DFT results

DFT (r2SCAN) run on VTi2N3 in I4/mmm, #139, cobalt dopant on a vanadium site (Co(V)), substitution level 1/5 finished: average DOS within approximately ±0.4 eV of the Fermi level = 0.547 states/eV per atom